Computed values

## orthorhombic Cd3 Ni2 Sc2 (No. 65)
isotropic Eliashberg theory in r2SCAN results
r2SCAN superconducting transition temperature from isotropic Eliashberg theory including any spin-orbit correction: 0.0 K

## rhombohedral N4 Y1 Zr3 (No. 166), spin-orbit: if heavy
isotropic Eliashberg theory in r2SCAN results
r2SCAN superconducting transition temperature from isotropic Eliashberg theory including any spin-orbit correction: 8.4 K

## hexagonal Ag3 Ca3 P2 Si1 (No. 189)
isotropic Eliashberg theory in r2SCAN results
r2SCAN superconducting transition temperature from isotropic Eliashberg theory including any spin-orbit correction: 0.0 K

## hexagonal Be1 Sc2 Si3 (No. 191), spin-orbit: if heavy
isotropic Eliashberg theory in r2SCAN results
r2SCAN superconducting transition temperature from isotropic Eliashberg theory including any spin-orbit correction: 0.0 K

## Sc2O (I41/amd)
isotropic Eliashberg theory in r2SCAN results
r2SCAN superconducting transition temperature from isotropic Eliashberg theory including any spin-orbit correction: 0.0 K

## rhombohedral S1 Sb1 Sc2 (No. 166), spin-orbit: if heavy
Eliashberg theory (on r2SCAN's linear response, with PBEsol's spin-orbit correction) results
r2SCAN superconducting transition temperature from isotropic Eliashberg theory including any spin-orbit correction: 0.8 K
r2SCAN superconducting critical temperature from the anisotropic Eliashberg equations with any spin–orbit coupling (SOC) correction applied: 0.9 K
electron-phonon mass enhancement parameter λ: 0.45
Allen-Dynes logarithmic average frequency ωln (r2SCAN, any SOC correction included): 19.3 meV
Sommerfeld constant from r2SCAN with any spin-orbit coupling correction included: 6.51 mJ/(mol K²)
r2SCAN London penetration depth λL in the clean limit, including any SOC correction: 62 nm

## orthorhombic Al1 N1 Zr3 (No. 63)
isotropic Eliashberg theory in r2SCAN results
r2SCAN superconducting transition temperature from isotropic Eliashberg theory including any spin-orbit correction: 0.3 K

## hexagonal Pd5 Sr1 (No. 191)
isotropic Eliashberg theory in r2SCAN results
r2SCAN superconducting transition temperature from isotropic Eliashberg theory including any spin-orbit correction: 0.1 K

## tetragonal In3 Zn1 Zr2 (No. 119), spin-orbit: if heavy
isotropic Eliashberg theory in r2SCAN results
r2SCAN superconducting transition temperature from isotropic Eliashberg theory including any spin-orbit correction: 0.0 K

## Mo
isotropic Eliashberg theory in r2SCAN results
r2SCAN superconducting transition temperature from isotropic Eliashberg theory including any spin-orbit correction: 0.7 K

## InTi4N3 (P63/mmc)
isotropic Eliashberg theory in r2SCAN results
r2SCAN superconducting transition temperature from isotropic Eliashberg theory including any spin-orbit correction: 0.0 K

## Ca4Rh3 (C2/c)
isotropic Eliashberg theory in r2SCAN results
r2SCAN superconducting transition temperature from isotropic Eliashberg theory including any spin-orbit correction: 0.1 K

## SrLaIr (Pnma), spin-orbit: if heavy
Eliashberg theory (on r2SCAN's linear response, with PBEsol's spin-orbit correction) results
r2SCAN superconducting transition temperature from isotropic Eliashberg theory including any spin-orbit correction: 0.0 K
r2SCAN superconducting critical temperature from the anisotropic Eliashberg equations with any spin–orbit coupling (SOC) correction applied: 0.0 K
electron-phonon mass enhancement parameter λ: 0.368
ωln: 7.0 meV
Sommerfeld constant from r2SCAN with any spin-orbit coupling correction included: 4.40 mJ/(mol K²)
λ⟨ω²⟩ (r2SCAN, with any SOC correction): 30 meV²

## rhombohedral C2 Nb2 Zr1 (No. 166), spin-orbit: if heavy
isotropic Eliashberg theory in r2SCAN results
r2SCAN superconducting transition temperature from isotropic Eliashberg theory including any spin-orbit correction: 0.0 K

## rhombohedral C1 N4 Ti5 (No. 166)
isotropic Eliashberg theory in r2SCAN results
r2SCAN superconducting transition temperature from isotropic Eliashberg theory including any spin-orbit correction: 8.1 K

## cubic C4 In1 Ti3 (No. 221)
isotropic Eliashberg theory in r2SCAN results
r2SCAN superconducting transition temperature from isotropic Eliashberg theory including any spin-orbit correction: 1.2 K

## orthorhombic Al3 La1 Ni2 (No. 63)
isotropic Eliashberg theory in r2SCAN results
r2SCAN superconducting transition temperature from isotropic Eliashberg theory including any spin-orbit correction: 0.0 K

## monoclinic O7 Sc5 (No. 12)
isotropic Eliashberg theory in r2SCAN results
r2SCAN superconducting transition temperature from isotropic Eliashberg theory including any spin-orbit correction: 0.0 K

## rhombohedral Ge1 Sc2 Se1 (No. 166)
isotropic Eliashberg theory in r2SCAN results
r2SCAN superconducting transition temperature from isotropic Eliashberg theory including any spin-orbit correction: 0.0 K

## BaMg10Ag2 (Fmmm)
isotropic Eliashberg theory in r2SCAN results
r2SCAN superconducting transition temperature from isotropic Eliashberg theory including any spin-orbit correction: 0.1 K

## trigonal Al2 Au2 Zn1 (No. 164), spin-orbit: if heavy
Eliashberg theory (on r2SCAN's linear response, with PBEsol's spin-orbit correction) results
r2SCAN superconducting transition temperature from isotropic Eliashberg theory including any spin-orbit correction: 1.3 K
r2SCAN superconducting critical temperature from the anisotropic Eliashberg equations with any spin–orbit coupling (SOC) correction applied: 1.5 K
r2SCAN electron-phonon coupling constant λ including any spin-orbit correction: 0.59
Allen-Dynes logarithmic average frequency ωln (r2SCAN, any SOC correction included): 9.0 meV
Sommerfeld constant from r2SCAN with any spin-orbit coupling correction included: 5.20 mJ/(mol K²)
r2SCAN London penetration depth λL in the clean limit, including any SOC correction: 40 nm

## tetragonal Ba1 Nb4 O6 (No. 123)
isotropic Eliashberg theory in r2SCAN results
r2SCAN superconducting transition temperature from isotropic Eliashberg theory including any spin-orbit correction: 0.0 K

## tetragonal S4 Sc5 Si1 (No. 87)
isotropic Eliashberg theory in r2SCAN results
r2SCAN superconducting transition temperature from isotropic Eliashberg theory including any spin-orbit correction: 0.2 K

## orthorhombic Al1 Ge1 Ti1 (No. 63)
isotropic Eliashberg theory in r2SCAN results
r2SCAN superconducting transition temperature from isotropic Eliashberg theory including any spin-orbit correction: 0.0 K

## Ni2Si (I4/mmm)
isotropic Eliashberg theory in r2SCAN results
r2SCAN superconducting transition temperature from isotropic Eliashberg theory including any spin-orbit correction: 0.0 K

## cubic Al2 Pd1 (No. 225)
isotropic Eliashberg theory in r2SCAN results
r2SCAN superconducting transition temperature from isotropic Eliashberg theory including any spin-orbit correction: 0.4 K

## CaF2-type NiSi2
isotropic Eliashberg theory in r2SCAN results
r2SCAN superconducting transition temperature from isotropic Eliashberg theory including any spin-orbit correction: 0.0 K

## Ba4O3 (R-3m)
isotropic Eliashberg theory in r2SCAN results
r2SCAN superconducting transition temperature from isotropic Eliashberg theory including any spin-orbit correction: 0.1 K

## rhombohedral C4 Nb1 Zr3 (No. 166)
isotropic Eliashberg theory in r2SCAN results
r2SCAN superconducting transition temperature from isotropic Eliashberg theory including any spin-orbit correction: 5.0 K

## β′-AgZn (No. 221)
isotropic Eliashberg theory in r2SCAN results
r2SCAN superconducting transition temperature from isotropic Eliashberg theory including any spin-orbit correction: 0.1 K

## PdAuPb4 (P4/nbm), spin-orbit: if heavy
Eliashberg theory (on r2SCAN's linear response, with PBEsol's spin-orbit correction) results
r2SCAN superconducting transition temperature from isotropic Eliashberg theory including any spin-orbit correction: 3.0 K
r2SCAN superconducting critical temperature from the anisotropic Eliashberg equations with any spin–orbit coupling (SOC) correction applied: 3.0 K
r2SCAN electron-phonon coupling constant λ including any spin-orbit correction: 0.94
Allen-Dynes logarithmic average frequency ωln (r2SCAN, any SOC correction included): 5.1 meV
Sommerfeld constant from r2SCAN with any spin-orbit coupling correction included: 10.86 mJ/(mol K²)
r2SCAN London penetration depth λL in the clean limit, including any SOC correction: 67 nm

## tetragonal N2 Sc1 Zr1 (No. 123)
isotropic Eliashberg theory in r2SCAN results
r2SCAN superconducting transition temperature from isotropic Eliashberg theory including any spin-orbit correction: 1.0 K